{"formula": "Mn2BiO6", "sg": "P-31m", "xc": "DFT-HSE06", "highest Γ-point phonon frequency without LO–TO splitting (HSE06) [1/cm]": 722, "band strength A of the most intense infrared absorption with the HSE06 hybrid functional [km/mol per formula unit]": 5036, "summed intensity of all IR-active modes per unit volume with the HSE06 hybrid functional [km/mol per Å³]": 113.92, "HSE06-calculated ratio of the strongest infrared line's strength to the summed strength of all lines [%]": 45, "strongest IR-active phonon frequency from the HSE06 hybrid functional [1/cm]": 479}
{"formula": "MnCa3O4", "sg": "C2/m", "xc": "r2SCAN+U", "shear elastic modulus [GPa]": 74, "E [GPa]": 186}
{"formula": "Ruddlesden–Popper Zr2Sr3O7", "sg": "Cmc2_1", "xc": "DD-RSH-CAM with spin-orbit coupling", "calculated lowest direct band-to-band transition energy minus band gap in DD-RSH-CAM [eV]": 0.04}
{"formula": "Ca2ZrO4", "sg": "Pbam", "xc": "DFT-r2SCAN", "net spin moment [μ_B/atom]": 0.0}
{"formula": "Mg2Zr3O8", "sg": "P63mc", "xc": "r2SCANh", "optical permittivity ε_opt": 3.68, "min ω_opt(Γ) [1/cm]": 82, "maximum phonon frequency ω_max at Γ (with NAC) [1/cm]": 724}
{"formula": "GaAuZnSe3", "sg": "Cm", "case": "(5 1 -2) surface plane", "xc": "r2SCAN+rVV10", "surface energy [J/m2]": 0.4}
{"formula": "Li2RuO3 (lithium ruthenate)", "sg": "C2/m", "xc": "DFT-r2SCAN", "remark": "the magnetic order is undecided", "net spin moment [μ_B/atom]": 0.0}
{"formula": "SnZrTe4", "sg": "Cmc2_1", "case": "(0 2 1) surface plane", "xc": "r2SCAN+rVV10", "surface energy [J/m2]": 0.3}
{"formula": "Ga2AgLiS4", "sg": "I-4", "xc": "AMSET without the carriers' screening of phonons (r2SCAN's bands fitted to HSE06's, with spin-orbit coupling)", "Fröhlich scattering fraction for electrons in the impurity-free crystal at 600 K [%]": 95, "ratio of the maximum n-type power factor along the best axis to the worst-axis power factor at the same carrier concentration (AMSET, 600 K)": 1.0, "(S²σ)_max along the best-performing axis (n-type, T = 600 K, AMSET) [μW/(cm K²)]": 3.6, "electrical conductivity at an electron concentration of 10¹⁹ cm⁻³ and 600 K (AMSET) [S/cm]": 67, "electron mobility at n = 10¹⁹ cm⁻³ and 600 K (AMSET) [cm2/V·s]": 42}
{"formula": "CuAl2-type Ta2Ni", "sg": "I4/mcm", "case": "(211) surface, no spin", "xc": "DFT-r2SCAN", "work function Φ [eV]": 4.5}
{"formula": "Al11O15N", "sg": "P1", "case": "(1 1 0) surface plane", "xc": "DFT-r2SCAN", "remark": "may be polar", "surface energy [J/m2]": 1.8}
{"formula": "In2IrMg", "sg": "Cmcm", "case": "(0 2 1) surface plane", "xc": "DFT-r2SCAN", "work function Φ [eV]": 3.3}
{"formula": "Ti2SbP", "sg": "P6_3/mmc", "xc": "DFT-r2SCAN", "enthalpy of formation [eV/atom]": -1.0}
{"formula": "BiLa3Te2", "sg": "P-3m1", "xc": "DFT-r2SCAN", "plasma frequency anisotropy ωp,mid/ωp,max along the principal axes": 1, "solar absorptance αs (flat surface) [%]": 61, "visible light transmittance of a film 10 nm thick [%]": 55, "negative of the ratio of the real to the imaginary part of the permittivity at 633 nm": 0.00, "reflectivity R(λ = 633 nm) [%]": 28, "reflectivity difference ΔR between polarisations at λ = 633 nm [points]": 5}
{"formula": "MoFe2Sr3O9", "sg": "P-3c1", "xc": "r2SCAN+U", "enthalpy of formation [eV/atom]": -2.5}
{"formula": "Sc2OsAu", "sg": "Fm-3m", "xc": "DFT-r2SCAN", "density ρ [g/cm³]": 11.21, "E_compound − E_competing phases [meV per atom]": 99, "energy of cohesion [eV/atom]": 5.50, "total density of states (TDOS) at EF [per eV per atom]": 0.56}
{"formula": "AgSrP", "sg": "P6_3/mmc", "xc": "DFT-r2SCAN", "optical dielectric constant calculated with r2SCAN": 11.03}
{"formula": "Mn3NiLi2O8", "sg": "R-3m", "xc": "r2SCAN+U", "density ρ [g/cm³]": 4.43, "E_compound − E_competing phases [meV per atom]": 18}
{"formula": "Hf5ScN3", "sg": "C2/m", "xc": "DFT-r2SCAN", "enthalpy of formation [eV/atom]": -1.3}
{"formula": "Pb3Hg8", "sg": "P-1", "case": "(0 1 2) surface plane", "xc": "DFT-r2SCAN", "surface energy [J/m2]": 0.3}
{"formula": "orthorhombic iridium monosilicide", "case": "(0 1 1) surface plane", "xc": "DFT-r2SCAN", "surface energy [J/m2]": 1.7}
{"formula": "orthorhombic bismuth orthotantalate", "case": "(1 1 1) surface plane", "xc": "DFT-r2SCAN", "surface energy [J/m2]": 0.9}
{"formula": "CuGa2AsSe2", "sg": "I-4m2", "xc": "DFT-HSE06", "calculated direct gap Eg^dir [eV]": 0.93}
{"formula": "AlZnAsSe", "sg": "R3m", "xc": "Boltzmann equation in r2SCAN+rVV10", "r2SCAN BTE coherent share of κ_lat at room temperature [%]": 0.32, "κph anisotropy ratio (max/min, 300 K, r2SCAN-BTE)": 1.23, "lowest directional κL at room temperature (r2SCAN, phonon BTE) [W/mK]": 16.62, "average phonon broadening relative to mode frequency at room temperature from the BTE with the r2SCAN functional [%]": 0.63, "isotropically averaged lattice contribution to the thermal conductivity at room temperature (vdW-corrected r2SCAN) [W/mK]": 19.22}
{"formula": "Pt12Mg3Sb", "sg": "P4/mmm", "xc": "DFT-r2SCAN", "density ρ [g/cm³]": 16.98, "E_compound − E_competing phases [meV per atom]": 20, "energy of cohesion [eV/atom]": 5.27, "total density of states (TDOS) at EF [per eV per atom]": 0.74}
{"formula": "gamma-WFe2O6", "xc": "r2SCAN+U", "lowest optic-mode frequency ω_opt,min [1/cm]": 52}
{"formula": "MnTaSi", "sg": "P-62m", "xc": "DFT-r2SCAN", "incompressibility [GPa]": 169}
{"formula": "orthorhombic germanium monoselenide", "xc": "r2SCAN+rVV10", "enthalpy of formation [eV/atom]": -0.2, "lab value": "formation enthalpy -50.3 kJ/mol (298.15 K)"}
{"formula": "Ta6Cu11O26", "sg": "P-1", "xc": "r2SCAN+U", "maximum on-site magnetic moment [μB]": 0.73, "spontaneous magnetization [T]": 0.00, "energy of the lowest non-ferromagnetic order relative to the ferromagnetic state [meV per magnetic atom]": -10}
{"formula": "Ga3CuP2Se2", "sg": "Fmm2", "case": "(1 1 2) surface plane", "xc": "DFT-r2SCAN", "surface energy [J/m2]": 0.7}
{"formula": "Sn5Te6", "sg": "R-3m", "xc": "HSE06+D3", "Γ_4ph/Γ_total of heat-carrying modes (300 K, BTE, HSE06) [%]": 8.5, "mean free path above which phonons carry half of the heat at room temperature (Boltzmann transport, HSE06) [nm]": 21.5}
{"formula": "Al2GaP3", "sg": "Cc", "xc": "DFT-HSE06", "a-axis lattice thermal conductivity at room temperature (BTE, HSE06) [W/mK]": 41.16, "lattice thermal conductivity κb at room temperature from HSE06 BTE calculations [W/mK]": 36.24, "component of the lattice thermal conductivity tensor along c at room temperature (DFT-HSE06, BTE) [W/mK]": 41.48, "mean free path above which phonons carry half of the heat at room temperature (Boltzmann transport, HSE06) [nm]": 440.7, "isotropic average of κl at room temperature in the absence of isotopic disorder (HSE06 Boltzmann transport calculation) [W/mK]": 40.77, "Γ_4ph/Γ_total of heat-carrying modes (300 K, BTE, HSE06) [%]": 4.8}